Ti3SnO (Pm-3m) / r²SCAN / bare conduction-electron plasma energy E_p 4.02 eV / lowest volume plasmon energy E_p 8.56 eV / plasmonic quality factor −ε_1/ε_2 at 633 nm 0.48 / solar absorptivity of the opaque material 42 % / luminous transmittance of a 10 nm thick film 29 % / interband ε_2 averaged over 800–2500 nm 32
WPt8 (I4/mmm) / r²SCAN / bare conduction-electron plasma energy E_p 5.32 eV / smallest principal Drude plasma energy ħω_p 5.21 eV / plasmonic quality factor −ε_1/ε_2 at 633 nm 0.31 / solar absorptivity of the opaque material 29 % / luminous transmittance of a 10 nm thick film 10 % / width of the hyperbolic region 0.00 eV
YZr2Si2 (P4/mbm) / r²SCAN / bare conduction-electron plasma energy E_p 3.00 eV / smallest principal Drude plasma energy ħω_p 2.90 eV / lowest volume plasmon energy E_p 16.38 eV / solar absorptivity of the opaque material 48 % / luminous transmittance of a 10 nm thick film 27 % / width of the hyperbolic region 0.00 eV
AgSn2Se4 (#227) / r2SCAN+rVV10 / bare conduction-electron plasma energy E_p 3.03 eV / lowest volume plasmon energy E_p 0.93 eV / above-plasmon transparency window width 0.39 eV / solar absorptivity of the opaque material 68 % / luminous transmittance of a 10 nm thick film 57 % / interband ε_2 averaged over 800–2500 nm 0.58
La3Au2In3 (P-62m) / r²SCAN / bare conduction-electron plasma energy E_p 3.58 eV / smallest principal Drude plasma energy ħω_p 2.98 eV / lowest volume plasmon energy E_p 12.06 eV / plasmonic quality factor −ε_1/ε_2 at 633 nm 0.45 / solar absorptivity of the opaque material 38 % / luminous transmittance of a 10 nm thick film 30 %
CaAu8In2 (#12) / r²SCAN / bare conduction-electron plasma energy E_p 5.66 eV / smallest principal Drude plasma energy ħω_p 5.01 eV / plasmonic quality factor −ε_1/ε_2 at 633 nm 1.2 / solar absorptivity of the opaque material 23 % / luminous transmittance of a 10 nm thick film 25 % / width of the hyperbolic region 0.00 eV
Zr2Ir3PtSi4 (P-4m2) / r²SCAN / bare conduction-electron plasma energy E_p 3.86 eV / smallest principal Drude plasma energy ħω_p 3.22 eV / lowest volume plasmon energy E_p 21.64 eV / solar absorptivity of the opaque material 47 % / luminous transmittance of a 10 nm thick film 26 % / width of the hyperbolic region 0.00 eV
Zr3CoAl3Si2 (#189) / r²SCAN / bare conduction-electron plasma energy E_p 2.85 eV / smallest principal Drude plasma energy ħω_p 2.70 eV / lowest volume plasmon energy E_p 17.38 eV / solar absorptivity of the opaque material 47 % / luminous transmittance of a 10 nm thick film 21 % / width of the hyperbolic region 0.00 eV
LaMnGa6 (#123) / r²SCAN / bare conduction-electron plasma energy E_p 4.55 eV / smallest principal Drude plasma energy ħω_p 4.15 eV / lowest volume plasmon energy E_p 14.08 eV / plasmonic quality factor −ε_1/ε_2 at 633 nm 0.08 / solar absorptivity of the opaque material 37 % / luminous transmittance of a 10 nm thick film 18 %
BaMgCuAs2 (I-4m2) / r²SCAN / bare conduction-electron plasma energy E_p 3.25 eV / lowest volume plasmon energy E_p 12.67 eV / solar absorptivity of the opaque material 63 % / luminous transmittance of a 10 nm thick film 56 % / width of the hyperbolic region 0.00 eV / interband ε_2 averaged over 800–2500 nm 8.0
Ni3Cu3Al2 (#47) / r²SCAN / bare conduction-electron plasma energy E_p 4.68 eV / smallest principal Drude plasma energy ħω_p 3.64 eV / lowest volume plasmon energy E_p 18.40 eV / plasmonic quality factor −ε_1/ε_2 at 633 nm 0.51 / solar absorptivity of the opaque material 35 % / luminous transmittance of a 10 nm thick film 30 %
NiPd4 (#166) / r²SCAN / bare conduction-electron plasma energy E_p 6.26 eV / smallest principal Drude plasma energy ħω_p 4.91 eV / lowest volume plasmon energy E_p 7.79 eV / plasmonic quality factor −ε_1/ε_2 at 633 nm 0.76 / solar absorptivity of the opaque material 27 % / luminous transmittance of a 10 nm thick film 22 %
TiPdSn (#194) / r²SCAN / bare conduction-electron plasma energy E_p 2.96 eV / lowest volume plasmon energy E_p 14.59 eV / solar absorptivity of the opaque material 48 % / luminous transmittance of a 10 nm thick film 26 % / interband ε_2 averaged over 800–2500 nm 29
Au6ZnSb (#12) / r²SCAN / bare conduction-electron plasma energy E_p 6.10 eV / smallest principal Drude plasma energy ħω_p 5.70 eV / plasmonic quality factor −ε_1/ε_2 at 633 nm 0.82 / solar absorptivity of the opaque material 28 % / luminous transmittance of a 10 nm thick film 24 % / width of the hyperbolic region 0.00 eV
BaRhIn6 (#123) / r²SCAN / bare conduction-electron plasma energy E_p 4.73 eV / smallest principal Drude plasma energy ħω_p 3.66 eV / lowest volume plasmon energy E_p 11.00 eV / plasmonic quality factor −ε_1/ε_2 at 633 nm 0.16 / solar absorptivity of the opaque material 38 % / luminous transmittance of a 10 nm thick film 22 %
Sm2Ru3Ge5 (#72) / r²SCAN / bare conduction-electron plasma energy E_p 1.54 eV / smallest principal Drude plasma energy ħω_p 0.92 eV / lowest volume plasmon energy E_p 17.74 eV / solar absorptivity of the opaque material 52 % / luminous transmittance of a 10 nm thick film 26 % / width of the hyperbolic region 0.00 eV
Ba2AgAl (#160) / r2SCAN+rVV10 / bare conduction-electron plasma energy E_p 2.39 eV / smallest principal Drude plasma energy ħω_p 2.18 eV / lowest volume plasmon energy E_p 7.72 eV / plasmonic quality factor −ε_1/ε_2 at 633 nm 0.97 / solar absorptivity of the opaque material 41 % / luminous transmittance of a 10 nm thick film 54 %
CuZnAl (#62) / r²SCAN / bare conduction-electron plasma energy E_p 7.43 eV / smallest principal Drude plasma energy ħω_p 6.58 eV / lowest volume plasmon energy E_p 14.13 eV / plasmonic quality factor −ε_1/ε_2 at 633 nm 0.78 / solar absorptivity of the opaque material 27 % / luminous transmittance of a 10 nm thick film 27 %
Ti2RuS4 (#12) / r²SCAN / bare conduction-electron plasma energy E_p 2.79 eV / smallest principal Drude plasma energy ħω_p 2.28 eV / lowest volume plasmon energy E_p 8.57 eV / solar absorptivity of the opaque material 52 % / luminous transmittance of a 10 nm thick film 38 % / width of the hyperbolic region 0.00 eV
Sr2Pd3Ga4Si (#115) / r²SCAN / bare conduction-electron plasma energy E_p 4.53 eV / smallest principal Drude plasma energy ħω_p 2.22 eV / lowest volume plasmon energy E_p 12.64 eV / plasmonic quality factor −ε_1/ε_2 at 633 nm 0.54 / solar absorptivity of the opaque material 33 % / luminous transmittance of a 10 nm thick film 29 %
Mg3In2Sn2 (C2/m) / r²SCAN / bare conduction-electron plasma energy E_p 5.03 eV / smallest principal Drude plasma energy ħω_p 4.28 eV / lowest volume plasmon energy E_p 12.16 eV / plasmonic quality factor −ε_1/ε_2 at 633 nm 0.11 / solar absorptivity of the opaque material 35 % / luminous transmittance of a 10 nm thick film 12 %
Zr2Pd9Sn (#123) / r²SCAN / bare conduction-electron plasma energy E_p 2.23 eV / smallest principal Drude plasma energy ħω_p 1.39 eV / lowest volume plasmon energy E_p 9.15 eV / solar absorptivity of the opaque material 41 % / luminous transmittance of a 10 nm thick film 11 % / width of the hyperbolic region 0.00 eV
Ru2Si (#62) / r²SCAN / bare conduction-electron plasma energy E_p 3.64 eV / smallest principal Drude plasma energy ħω_p 2.97 eV / plasmonic quality factor −ε_1/ε_2 at 633 nm 0.01 / solar absorptivity of the opaque material 37 % / luminous transmittance of a 10 nm thick film 14 % / width of the hyperbolic region 0.00 eV
ZnAl6 (Cmcm) / r²SCAN / bare conduction-electron plasma energy E_p 8.28 eV / smallest principal Drude plasma energy ħω_p 7.38 eV / lowest volume plasmon energy E_p 15.40 eV / plasmonic quality factor −ε_1/ε_2 at 633 nm 2.4 / solar absorptivity of the opaque material 9 % / luminous transmittance of a 10 nm thick film 8 %
MgTiPd2Ga2 (#164) / r²SCAN / bare conduction-electron plasma energy E_p 4.73 eV / smallest principal Drude plasma energy ħω_p 4.47 eV / lowest volume plasmon energy E_p 13.42 eV / plasmonic quality factor −ε_1/ε_2 at 633 nm 0.11 / solar absorptivity of the opaque material 44 % / luminous transmittance of a 10 nm thick film 29 %
Ag2CuGeS4 (#82) / r²SCAN / bare conduction-electron plasma energy E_p 2.29 eV / smallest principal Drude plasma energy ħω_p 2.15 eV / lowest volume plasmon energy E_p 1.33 eV / above-plasmon transparency window width 0.00 eV / solar absorptivity of the opaque material 73 % / luminous transmittance of a 10 nm thick film 84 %
LaRu2B6 (Immm) / r²SCAN / bare conduction-electron plasma energy E_p 3.84 eV / smallest principal Drude plasma energy ħω_p 3.18 eV / lowest volume plasmon energy E_p 16.75 eV / solar absorptivity of the opaque material 46 % / luminous transmittance of a 10 nm thick film 26 % / width of the hyperbolic region 0.00 eV
SrIrSn2Ge (#107) / r²SCAN / bare conduction-electron plasma energy E_p 3.83 eV / smallest principal Drude plasma energy ħω_p 3.45 eV / lowest volume plasmon energy E_p 13.98 eV / plasmonic quality factor −ε_1/ε_2 at 633 nm 0.10 / solar absorptivity of the opaque material 43 % / luminous transmittance of a 10 nm thick film 27 %
Mg8ZnIn5 (#82) / r²SCAN / bare conduction-electron plasma energy E_p 5.09 eV / smallest principal Drude plasma energy ħω_p 4.99 eV / lowest volume plasmon energy E_p 11.29 eV / plasmonic quality factor −ε_1/ε_2 at 633 nm 1.7 / solar absorptivity of the opaque material 15 % / luminous transmittance of a 10 nm thick film 17 %
τ-boride Hf2Ni21B6 / r²SCAN / bare conduction-electron plasma energy E_p 3.09 eV / lowest volume plasmon energy E_p 9.70 eV / plasmonic quality factor −ε_1/ε_2 at 633 nm 0.04 / solar absorptivity of the opaque material 41 % / luminous transmittance of a 10 nm thick film 24 % / interband ε_2 averaged over 800–2500 nm 47
Sc4BSe3 (#65) / r²SCAN / bare conduction-electron plasma energy E_p 3.32 eV / smallest principal Drude plasma energy ħω_p 2.97 eV / lowest volume plasmon energy E_p 18.14 eV / solar absorptivity of the opaque material 63 % / luminous transmittance of a 10 nm thick film 50 % / width of the hyperbolic region 0.01 eV
ScMnCoGe2 (#119) / r²SCAN / bare conduction-electron plasma energy E_p 3.56 eV / smallest principal Drude plasma energy ħω_p 3.09 eV / lowest volume plasmon energy E_p 16.82 eV / solar absorptivity of the opaque material 47 % / luminous transmittance of a 10 nm thick film 28 % / width of the hyperbolic region 0.00 eV